Computed values

[PBEsol] Hf2NaN3 (space group P-3m1), +1% biaxial strain in the (0001) plane, other dimensions held: energy relative to the unstrained structure = 3.485 meV atom⁻¹, average in-plane normal stress (+ tensile, − compressive) = 4.767 GPa
[PBEsol] InGa3Sb2As2 (space group R3m): lowest optical-branch frequency at the BZ center (negative for an imaginary mode) = 34.63 cm⁻¹
[HSE06] Zn2W2NbTa3 (space group I4mm): formation energy per atom = 0.0 eV atom⁻¹
[PBEsol] BiY2Te (space group R-3m): mean density of states in a window of roughly ±0.2 eV centred on EF = 0.423 states/eV per atom, avg. Fermi velocity vF = 6.286 10⁵ m/s, polycrystalline shear modulus in the Voigt-Reuss-Hill approximation = 33.27 GPa, Young's modulus (Voigt–Reuss–Hill average) = 84.96 GPa, elastic constant C11 = 106.3 GPa, elastic constant C12 = 33.44 GPa
[MS1] CuNaK2F6 (space group Fm-3m): largest atomic spin magnetic moment = 1.189 Bohr magnetons
[r2SCAN] Fe2Rb3CsO4 (space group Amm2): density ρ = 3.955 g/cm³, mean NN distance = 2.225 angstrom, a = 5.809 angstrom, lattice constant b = 5.820 angstrom, unit-cell edge length c = 14.03 angstrom, average of the 2 shortest interatomic distances from the Fe site = 1.747 angstrom
[PBEsol] ZnCd2Te3 (space group P3m1) (remark: without LO-TO splitting): top zone-centre optical mode = 188 cm⁻¹
[PBEsol] GaAgSe2O8 (space group C2/m), -2% biaxial strain in the (001) plane: lowest optical-branch frequency at the BZ center (negative for an imaginary mode) = 37.62 cm⁻¹
[optB88-vdW] PdY3Mg3Si2 (space group P-62m) (remark: doubtful: it includes the strain energy of another functional's geometry): formation energy per atom = -0.7 eV atom⁻¹
[MACE-MPA-0+D3(BJ) (machine-learned potential)] PtHgCl6 (space group C2/m): polycrystalline shear modulus in the Voigt-Reuss-Hill approximation = 8.31 GPa, Young's modulus (Voigt–Reuss–Hill average) = 21.66 GPa, ν (Hill average) = 0.303
[PET-OMat-S (machine-learned potential)] AsTe2 (space group C2/m): lowest optical-branch frequency at the BZ center (negative for an imaginary mode) = -36.54 cm⁻¹
[vdW-DF2] YRuZn (space group P-6m2): formation energy per atom = -0.5 eV atom⁻¹
[sX-LDA] ZnHg2Be3S6 (space group P3m1), -2.4% biaxial strain in the (0001) plane: calculated lowest direct bandgap = 0.608 eV, energy relative to the unstrained structure = 10.04 meV atom⁻¹, average in-plane normal stress (+ tensile, − compressive) = -3.575 GPa
[optPBE-vdW] Sn3V4Zr4Ge (space group I4mm): mean density of states in a window of roughly ±0.4 eV centred on EF = 0.628 states/eV per atom, ΔE_mix vs. P4/nmm ZrVSn and P4/nmm ZrVGe = 15.08 meV atom⁻¹
[r2SCAN] InScS2 (space group P6_3/mmc), -1.5% biaxial strain in the (0001) plane: energy relative to the unstrained structure = 3.637 meV atom⁻¹, average in-plane normal stress (+ tensile, − compressive) = -1.767 GPa
[PBEsol] AgScSeTe (space group R-3m): average volume per atom = 24 Å3/atom
[LDA] SnK4GeSe2Te2 (space group Pm): average volume per atom = 35 Å3/atom
[EAM (force field)] Pd3Ti2Mg (space group P4/mmm) (remark: doubtful: it relaxed to a cell whose proportions differ from the given one's by over 8%; without LO-TO splitting): top zone-centre optical mode = 260 cm⁻¹
[r²SCAN-L] Ag2BaSi2 (space group I4/mmm), on the lattice of BaAg2Ge2: mean density of states in a window of roughly ±0.2 eV centred on EF = 0.373 states/eV per atom
[rMS-RPBEl] SnGe4Si (space group Imm2), at 3 GPa: average volume per atom = 24 Å3/atom
[optB86b-vdW] Sr2MnO3 (space group Immm): total magnetic moment per atom = 0.6 μB per atom
[PBEsol] PdNb2Si2 (space group Immm): K0 = 209 GPa
[PBEsol] NaIBr2 (space group C2/m) (remark: doubtful): mean high-frequency relative permittivity = 3.905, long-wavelength index of refraction (isotropic average) = 1.976
[PBEsol] MoGaB4 (space group P6/mmm): average volume per atom = 9 Å3/atom